Sr4HfP4 in P-43n was studied in r²SCAN+rVV10, where its mean electron effective mass equals 0.64 m_e. Within r²SCAN+rVV10, Cs2IrO2Cl4 in I4/mmm is found to have a mean electron effective mass of 11.00 m_e.